Computed values

| Crystal | Symmetry | System | Method | Remark | Result |
|---|---|---|---|---|---|
| brookite TiO2 | Pbca | (010) surface, ending in O over Ti | r2SCAN meta-GGA | - | calculated surface gap 2.74 eV |
| Al2AsP | P-4m2 | C on As's site, in the growth that favours it most | r2SCAN with HSE06 band edges | - | formation energy for E_F in the middle of the band gap 1.26 eV |
| ScZrAl₂ (100) surface | P4/mmm, no. 123 | top layer 2 Al, then ScZr | r2SCAN meta-GGA | - | vacuum work function 4.2 eV |
| V₂SiO₄ | Pnma, no. 62 | - | r2SCAN+U | - | Si–O nearest-neighbor distance 1.62 Å; V–O nearest-neighbor distance 2.13 Å |
| K2NiF4-type Ca2GeO4 | I4/mmm | (110) surface, ending in half a plane of O over Ca2GeO2 | r2SCAN meta-GGA | - | surface formation energy 1.1 J/m2 |
| hexagonal La₂O₃ | P3̄m1, no. 164 | complex formed by a substitutional Al impurity at the La site and an O self-interstitial | HSE06 hybrid DFT | - | metastable acceptor ionization energy (0/−) 2.47 eV; metastable acceptor level (0/−) below E_c 2.83 eV; metastable double acceptor level (−/2−) above E_v 1.51 eV; metastable double acceptor level (−/2−) below E_c 3.80 eV |
| wolframite InNbO₄ | - | substitutional Mg impurity at the In site | r2SCAN with HSE06 band edges | - | unpaired electron number in the q = +1 state 0.00; unpaired electron number in the q = 0 state 1; unpaired electron number in the q = -1 state 0.00 |
| Pd2TiIn | Fm-3m | (111) surface, ending in half a plane of In over Pd | r2SCAN meta-GGA | - | vacuum work function 4.6 eV |
| Si2N2O | Cmc21 | O on N's site next to a vacancy of Si | r2SCAN meta-GGA | O_N–v_Si can rearrange into a lower defect; v_Si(-3) may not be converged; v_Si can rearrange into a lower defect | binding energy for (O_N–v_Si)²⁻ from O_N⁺ + v_Si³⁻ (positive means attraction) 4.33 eV |
| perovskite YVO₃ (100) surface | Pnma, no. 62 | top layer 2 O, then Y, from the bulk band edges | HSE06 hybrid DFT | - | electron affinity χ 2.6 eV |
| 2H-WS₂ | P6₃/mmc, no. 194 | substitutional Ru impurity at the W site | HSE06 hybrid DFT | - | FWHM at 300 K of the luminescence from electron capture by a centre of charge +1 0.25 eV |
| calcite CaCO3 | R-3c | (0001) surface, ending in half a plane of Ca over CO3 | r2SCAN meta-GGA | - | change in distance of the outermost Ca atoms from the slab midplane on relaxation -0.25 Å |
| AgAuF4 | I4/mcm | interstitial F | HSE06 hybrid DFT | - | acceptor ionization energy (0/−) 1.16 eV; acceptor level (0/−) below E_c 1.50 eV |
| β-BaHf(PO₄)₂ | - | excess electron self-trapped as a small polaron | r2SCAN meta-GGA | The perfect crystal gains by a distortion that a defect or a carrier set off in another calculation, so it is probably unstable at 0 K, and these numbers are for the undistorted form | trapping energy 0.39 eV; level position below the CBM 1.69 eV; strain energy of the distorted lattice 1.30 eV; activation energy for hopping 0.10 eV |
| La₃MoN₅ (112) surface | I4/mcm, no. 140 | top layer a half layer of La₄N₂, then 2 N | r2SCAN meta-GGA | - | average surface stress (f_xx + f_yy)/2 (positive in tension) -0.6 N/m |
| CH₁₀AlFN₂O₆P₂ | Cmcm, no. 63 | substitutional Cl impurity at the O site, site 8g at 0.17 0.61 0.25 | HSE06 hybrid DFT | - | transition level (+/−) above E_v 4.54 eV; transition level (+/−) below E_c 2.80 eV |
| MgB₂C₂ | Cmce, no. 64 | missing B atom, site 8f at 0 0.09 0.22 | r2SCAN with HSE06 band edges | further charges may be stable | no-phonon line energy for electron trapping by the defect in charge state 0 0.95 eV; relaxation energy for electron capture in charge state 0 0.35 eV; mean phonon energy of the q → q − 1 electron-capture transition with q = 0 73 meV; lower limit on the Huang–Rhys factor for electron capture by a center of charge 0 4.7; classical activation energy for non-radiative electron capture by a centre of charge 0 0.26 eV; free-to-bound emission peak (radiative electron capture, initial q = 0) 0.60 eV |
| InGaAs2 | - | K migration by the interstitial mechanism, ordered zinc-blende, charge +1 | HSE06 hybrid DFT | - | activation energy for 3D migration 1.03 eV |
| Nb₃Al₂C (100) surface | P4₁32, no. 213 | top layer Nb, then Al | r2SCAN meta-GGA | - | average surface stress (f_xx + f_yy)/2 (positive in tension) 1.9 N/m |
| monoclinic SiP₂O₇ (001) surface | P2₁/c, no. 14 | top layer O, then P, from the bulk band edges | HSE06 hybrid DFT | - | ionisation energy 12.1 eV |
| ZrSi2-type HfGe₂ | - | single arsenic impurity atom | r2SCAN meta-GGA | it replaces Ge; with a chemical potential of -0.06 eV for the replaced atom | solution energy referenced to the solute's elemental chemical potential -0.04 eV |
| AgCuHgGeS4 | I-4 | Mg on Cu's site | r2SCAN with HSE06 band edges | - | donor level (+/0) above E_v 1.03 eV; donor ionization energy (+/0) 0.01 eV |
| Ge₂Sb₂Te₅ | P3̄m1, no. 164 | - | r2SCAN+rVV10 | - | calculated single-layer band gap 0.77 eV; calculated minimum direct band gap of the monolayer 0.79 eV; calculated energy gap of an isolated layer including spin–orbit effects 0.54 eV |
| Ga₂TeSe₄ | I4/m, no. 87 | missing Se atom | DD-RSH-CAM | - | transition level (2+/0) above E_v 0.58 eV; transition level (2+/0) below E_c 1.72 eV; acceptor ionization energy (0/−) 0.86 eV; acceptor level (0/−) below E_c 1.44 eV |